At the DFT-r2SCAN level, Mg4La4N4SO3 (Cm) (remark: doubtful: the cell and its end members may not have kept one structure) shows a formation energy referenced to the Pmc21 phases of MgLaNO and MgLaNS of 75.64 meV per atom.